Computed values

TiLi2As2 in P-3m1; G0W0@r2SCAN; G0W0 electron lifetime at 2 eV: 3.8 fs; G0W0 electron inelastic mean free path at 2 eV: 0.9 nm; G0W0 electron inelastic mean free path at 5 eV: 1.08 nm; hot-hole lifetime at 2 eV (G0W0): 6.4 fs; hot-hole inelastic mean free path λ_h at 2 eV from one-shot GW: 2.4 nm
Ga11Ca3 in Immm; r2SCAN+rVV10; ratio of the second-largest to the largest principal plasma energy: 0.95; integrated solar absorptance A_sol of an optically flat surface: 31 %; visible light transmittance of a film 10 nm thick: 15 %; LSPR quality factor −ε′/ε″ (λ = 633 nm): 0.19; R at 633 nm: 63 %; reflectance difference between polarizations at 633 nm: 6 points
Sr2CuGeSi2 in Fmmm; r2SCAN+rVV10; modulus of rigidity: 53 GPa; Young's modulus: 125 GPa
Ti2TaSn in Cmcm; r2SCAN, with independent particles; extinction coefficient k of the film at 365 nm: 2.54; refractive index n of the film at 365 nm: 3.01
Pb2SeI2 in R-3m, (0001) surface; r2SCAN+rVV10; ionization potential (IP): 6.17 eV
HgMgSe2 in P-4m2, bands: hse06, direction: fastest, kelvin: 300, field: 100, length: 50, screening: 0.037; ensemble Monte Carlo (on r2SCAN's valleys corrected by HSE06, with an input set by hand) (remark: with an input chosen by hand); electron peak velocity v_peak: 1.61 10⁷ cm/s; electric field to reach 90% of the maximum electron drift velocity: 14 kV/cm; electron peak-velocity field: 18 kV/cm; relative decrease in electron velocity between the peak-velocity field and twice that field: 26 %; electron drift velocity under an applied field of 100 kV/cm: 0.72 10⁷ cm/s; average electron energy at 100 kV/cm: 1.180 eV
K2HfF6 in P-3m1; r2SCAN0; calculated minimum direct energy gap: 10.84 eV; ρ: 4.40 g cm⁻³; formation energy ΔE_cp relative to the most competing phases: 33 meV/atom; vs experimental value: K2HfF6 (C2/c): density 4.76 g/cm³
ZnBaPF in P4/nmm; r2SCAN+rVV10 with independent particles and HSE06's gap; polarization-dependent absorption edge shift: 0.68 eV; independent-particle electronic dielectric constant: 6.60; optical absorption coefficient α at 589 nm: 0.15 per μm
neodymium borate (NdBO3) in P-1; HSE06 (remark: 4f levels left out); calculated minimum direct energy gap: 6.97 eV; calculated E_g^SOC: 6.78 eV
A15 GaNb3, (310) surface; r2SCAN; specific surface energy: 2.17 J/m2
Zn2MgSe3 in Imm2; r2SCAN; ρ: 4.54 g cm⁻³; formation energy ΔE_cp relative to the most competing phases: 13 meV/atom; crystal binding energy relative to isolated atoms: 3.08 eV/atom
InZn2NaTe4 in I-4; r2SCAN+rVV10; enthalpy of formation: -0.57 eV/atom